Computed values

compound, case, method, remark, "energy of the saddle point relative to the starting site, without zero-point energy [eV]"
outward N diffusion at Ru(10-11), "4.5 at./nm² of adsorbed N (3 per simulation cell), weakest-bound atom migrating from the deeper (2.15–4.3 Å) to the shallower (≤ 2.15 Å) subsurface region, most stable site in each, others as surface spectators", rev-vdW-DF2, "not checked against measurements; not the effective barrier, as the route passes a lower minimum that would trap the atom", 1.23